DFT results

We ran optB88-vdW//rev-vdW-DF2 on Si3H8* → SiH3SiHSiH3* + H* on Ru/Si-terminated CsCl-type RuSi(110) with 7.2 Cl/nm² preadsorbed (0.97 nm² cell) (remark: the same calculation in rev-vdW-DF2 missed its lab check on clean surfaces' barriers; the barrier may be too high, as the path starts above the reactants' lowest state; the surface itself rearranges; any barrier to entering the layer is left out) and found that its energy of the transition state relative to the gas-phase reactant is -1.21 eV. We ran optB88-vdW//rev-vdW-DF2 on the reaction Rh(EtCp)(chd)* → Rh(cyclo[CH2CHCHCHCHCH])(EtCp)* + H* on Rh(211) precovered with 1.1 (EtCp) per nm² (1.78 nm² cell, chd: 1,3-cyclohexadiene) (remark: the same calculation in rev-vdW-DF2 missed its lab check on clean surfaces' barriers) and found that its energy of the transition state relative to the gas-phase reactant is -2.56 eV and its energy of the transition state less that on the clean surface, both relative to the gas is 0.37 eV. We ran optB88-vdW//rev-vdW-DF2 on the SiH3CH3* → SiH2CH3* + H* step on RhSi(011) with Si termination, MnP prototype, axes b < a < c, and 10.1 F per nm² preadsorbed (1.58 nm² cell) (remark: the same calculation in rev-vdW-DF2 missed its lab check on clean surfaces' barriers; the layer has a lower arrangement that the search missed; the surface itself rearranges; counts from the reactant's rearranged layer; may include a further rebuilding of the surface; the barrier may be too low, as DFT didn't follow the whole path; any barrier to entering the layer is left out) and found that its energy of the transition state relative to the gas-phase reactant is -0.61 eV. We ran rev-vdW-DF2 on the reaction AlH3(N(CH3)3)* → AlH2(N(CH3)3)* + H* on Al-terminated Al3Ti(110) precovered with 7.1 Br per nm² (1.4 nm² cell) (remark: this method missed its lab check on clean surfaces' barriers; the layer has a lower arrangement that the search missed; the surface itself rearranges; the layer rearranges into a higher form than its reference, and a lower one may exist; the search may have missed a lower arrangement of the layer; may include a further rebuilding of the surface) and found that its energy of the transition state relative to the gas-phase reactant is -0.89 eV. We ran optB88-vdW//rev-vdW-DF2 on Mo((CH3)3CN)2Cl2* → Mo((CH3)3CN)2Cl* + Cl* on Mo(110) with 14.3 Zn nm⁻² preadsorbed (1.75 nm² cell) (remark: the same calculation in rev-vdW-DF2 missed its lab check on clean surfaces' barriers) and found that its energy of the transition state relative to the gas-phase reactant is -1.59 eV. When acac loss from adsorbed Ru(acac)2(CO)2, giving Ru(acac)(CO)2* and acac*, over Ru(0001) at a precoverage of 7.5 O atoms per nm² (1.59 nm² cell, acac: acetylacetonate) is calculated with r²SCAN+rVV10//rev-vdW-DF2 (remark: the same calculation in rev-vdW-DF2 missed its lab check on clean surfaces' barriers; any barrier to entering the layer is left out; only an estimate, as no saddle converged), the energy of the transition state relative to the gas-phase reactant is -1.76 eV. When the reaction Ni(iPr-dad)2* → Ni(CH3CH(CH3)NCHCHNC(CH3)CH3)(iPr-dad)* + H* on Ni/Si-terminated NiSi(111) precovered with 1.3 N(CH3)2 per nm² (1.54 nm² cell, iPr-dad: 1,4-diisopropyl-1,4-diazabutadiene) is calculated with rev-vdW-DF2 (remark: this method missed its lab check on clean surfaces' barriers; any barrier to entering the layer is left out), the energy of the transition state relative to the gas-phase reactant is -0.79 eV. When the reaction SiH3Cl* → SiH3* + Cl* on Si-terminated tetragonal WSi2(112) precovered with 8.0 Cl per nm² (1.24 nm² cell) is calculated with r²SCAN+rVV10//rev-vdW-DF2 (remark: the same calculation in rev-vdW-DF2 missed its lab check on clean surfaces' barriers; the layer has a lower arrangement that the search missed; the surface itself rearranges; may include a further rebuilding of the surface), the energy of the transition state relative to the gas-phase reactant is 1.83 eV and the energy of the transition state less that on the clean surface, both relative to the gas is 1.86 eV. When Cl transfer to the surface (SiHCl3* → SiHCl2* + Cl*) on the Si-terminated (112) slab of tetragonal MoSi2 with a preadsorbed I layer of 5.6 atoms nm⁻² (1.24 nm² cell) is calculated with optB88-vdW//rev-vdW-DF2 (remark: the same calculation in rev-vdW-DF2 missed its lab check on clean surfaces' barriers; the barrier may be too high, as the path starts above the reactants' lowest state; the surface itself rearranges; the layer rearranges into a higher form than its reference, and a lower one may exist; the search may have missed a lower arrangement of the layer), the energy of the transition state relative to the gas-phase reactant is 1.27 eV. When the reaction Ir(EtCp)(cod)* → Ir(EtCp)* + cod* on Ir(211) precovered with 7.7 O per nm² (1.82 nm² cell, cod: 1,5-cyclooctadiene) is calculated with RPBE//rev-vdW-DF2 (remark: any barrier to entering the layer is left out), the energy of the transition state relative to the gas-phase reactant is 1.29 eV. We ran RPBE//rev-vdW-DF2 on the reaction Ti(CH3)2Cp2* → Ti(CH3)2(Cp)* + (Cp)* on Si-terminated C54-TiSi2(111) precovered with 8.8 Si per nm² (1.82 nm² cell) (remark: the search may have missed a lower arrangement of the layer) and found that its energy of the transition state relative to the gas-phase reactant is 1.88 eV. When the reaction SiH3N(CH3)2* → N(CH3)2* + SiH3* on the Co/Si termination of CoSi(100) precovered by CO at 3.4 per nm² (1.17 nm² cell) is calculated with RPBE//rev-vdW-DF2 (remark: only an estimate, as no saddle converged), the energy of the transition state relative to the gas-phase reactant is 0.30 eV. We ran RPBE//rev-vdW-DF2 on the reaction SiCl4* → SiCl3* + Cl* on Ni-terminated δ-Ni2Si(100) (axes b < a < c) precovered with 2.9 CH2CHCH2 per nm² (1.05 nm² cell) (remark: the layer rearranges into a higher form than its reference, and a lower one may exist) and found that its energy of the transition state relative to the gas-phase reactant is 2.15 eV. We ran RPBE//rev-vdW-DF2 on the reaction Co(iPr-dad)2* → Co(iPr-dad)* + iPr-dad* on Si-terminated CoSi2(111) precovered with 2.0 N(CH3)2 per nm² (1.49 nm² cell, iPr-dad: 1,4-diisopropyl-1,4-diazabutadiene) (remark: the barrier may be too high, as the path starts above the reactants' lowest state; DFT didn't follow the whole path) and found that its energy of the transition state relative to the gas-phase reactant is 4.58 eV. When the reaction SiCl4* → SiCl3* + Cl* on Si-terminated IrSi(011) (axes b < a < c) precovered with 19.1 Ir per nm² (1.57 nm² cell) is calculated with optB88-vdW//rev-vdW-DF2 (remark: the same calculation in rev-vdW-DF2 missed its lab check on clean surfaces' barriers), the energy of the transition state relative to the gas-phase reactant is -0.41 eV. When the reaction SiCl4* → SiCl3* + Cl* on Si-terminated Mo3Si(110) precovered with 3.0 CO per nm² (1.35 nm² cell) is calculated with rev-vdW-DF2 (remark: this method missed its lab check on clean surfaces' barriers; any barrier to entering the layer is left out; DFT didn't follow the whole path), the energy of the transition state relative to the gas-phase reactant is -0.14 eV. When the reaction Al(CH3CH(CH2)CH3)2(iPr-amd)* → Al(CH3CH(CH2)CH3)(iPr-amd)* + CH3CH(CH2)CH3* on Al/Cu-terminated η2-CuAl(001) (axes b < c < a) (iPr-amd: N,N'-diisopropylacetamidinate) is calculated with RPBE//rev-vdW-DF2, the energy of the transition state relative to the gas-phase reactant is 1.48 eV. We ran RPBE//rev-vdW-DF2 on the reaction AlH3(N(CH3)3)* → AlH2(N(CH3)3)* + H* on Al/Ir-terminated IrAl(110) precovered with 3.9 Al per nm² (1.02 nm² cell) (remark: the barrier may be far too high, as the path may not begin at the reactant's lowest pose; the saddle has no imaginary mode on a rigid slab; an earlier saddle may be higher) and found that its energy of the transition state relative to the gas-phase reactant is -1.09 eV and its energy of the transition state less that on the clean surface, both relative to the gas is 1.51 eV. When the dissociation of NbF5* into NbF4* and F* on the Si-terminated NbSi2(10-12) surface precovered with 13.7 Si atoms/nm² (1.53 nm² cell) is calculated with RPBE//rev-vdW-DF2 (remark: the layer has a lower arrangement that the search missed; the top lies below the separated reactants or products), the energy of the transition state relative to the gas-phase reactant is -0.25 eV and the energy of the transition state less that on the clean surface, both relative to the gas is -0.88 eV. When loss of CO from adsorbed Ru(CO)4, giving Ru(CO)3* and CO*, on Al-terminated RuAl(100) already carrying 5.6 CH3 per nm² (1.07 nm² cell) is calculated with RPBE//rev-vdW-DF2 (remark: the layer rearranges into a higher form than its reference, and a lower one may exist), the energy of the transition state relative to the gas-phase reactant is 0.66 eV and the energy of the transition state less that on the clean surface, both relative to the gas is 2.60 eV. When the reaction Co(CO)3(NO)* → Co(CO)3* + NO* on Al/Co-terminated CoAl(110) precovered with 4.4 CH3 per nm² (0.91 nm² cell) is calculated with optB88-vdW//rev-vdW-DF2 (remark: the same calculation in rev-vdW-DF2 missed its lab check on clean surfaces' barriers; the barrier may be too high, as the path starts above the reactants' lowest state; the saddle has no imaginary mode on a rigid slab; the layer rearranges into a higher form than its reference, and a lower one may exist), the energy of the transition state relative to the gas-phase reactant is -1.90 eV. We ran r²SCAN+rVV10//rev-vdW-DF2 on the reaction Al(CH3)2Cl* → Al(CH3)Cl* + CH3* on Al-terminated θ-CuAl2(001) precovered with 3.8 (Cp) per nm² (1.83 nm² cell) (remark: the same calculation in rev-vdW-DF2 missed its lab check on clean surfaces' barriers; the barrier may be far too high, as the path may not begin at the reactant's lowest pose; the layer rearranges into a higher form than its reference, and a lower one may exist; the search may have missed a lower arrangement of the layer) and found that its energy of the transition state relative to the gas-phase reactant is 0.64 eV. We ran RPBE//rev-vdW-DF2 on the reaction AlCl3* → AlCl2* + Cl* on Al-terminated γ-TiAl(110) precovered with 6.6 I per nm² (1.37 nm² cell) (remark: the barrier may be far too high, as the path may not begin at the reactant's lowest pose; the surface itself rearranges; may include a further rebuilding of the surface; any barrier to entering the layer is left out) and found that its energy of the transition state relative to the gas-phase reactant is 1.06 eV. When AlH(CH3)2(ad) → Al(CH3)2(ad) + H(ad) on Al/Sc-terminated Al3Sc(111) precovered with 10.3 × 10¹⁴ Sc atoms/cm² (1.16 nm² cell) is calculated with optB88-vdW//rev-vdW-DF2 (remark: the same calculation in rev-vdW-DF2 missed its lab check on clean surfaces' barriers), the energy of the transition state relative to the gas-phase reactant is -2.53 eV. When the decomposition of surface-bound SiH3CH3 to surface-bound SiH2CH3 and H on Si-terminated PtSi(011) (b < a < c) bearing an Si precoverage of 15.8 per nm² (1.58 nm² cell) is calculated with RPBE//rev-vdW-DF2 (remark: the surface itself rearranges; the search may have missed a lower arrangement of the layer), the energy of the transition state relative to the gas-phase reactant is 1.04 eV. We ran r²SCAN+rVV10//rev-vdW-DF2 on the reaction SiCl4* → SiCl3* + Cl* on Si-terminated TaSi2(10-12) precovered with 7.9 Cl per nm² (1.53 nm² cell) (remark: the same calculation in rev-vdW-DF2 missed its lab check on clean surfaces' barriers; the layer has a lower arrangement that the search missed; the barrier may be too high, as the path starts above the reactants' lowest state; the surface itself rearranges; counts from the reactant's rearranged layer; the top may be too high, as its layer is in a higher form than the reactant's; may include a further rebuilding of the surface; DFT didn't follow the whole path) and found that its energy of the transition state relative to the gas-phase reactant is 2.11 eV and its energy of the transition state less that on the clean surface, both relative to the gas is 1.96 eV. When the SiCl3CH3* fragmentation step giving CH3* + SiCl3* on a Ti5Si3(0001) slab with an Si/Ti mixed termination is calculated with RPBE//rev-vdW-DF2 (remark: the program warned about an electronic state; only an estimate, as no saddle converged), the energy of the transition state relative to the gas-phase reactant is 0.56 eV. We ran optB88-vdW//rev-vdW-DF2 on H2* → 2 H* on Al/Ni-terminated NiAl(110) at 4.3 N(CH3)2 nm⁻² precoverage (0.94 nm² cell) (remark: the same calculation in rev-vdW-DF2 missed its lab check on clean surfaces' barriers; the barrier may be far too high, as the path may not begin at the reactant's lowest pose; any barrier to entering the layer is left out) and found that its energy of the transition state relative to the gas-phase reactant is 0.35 eV.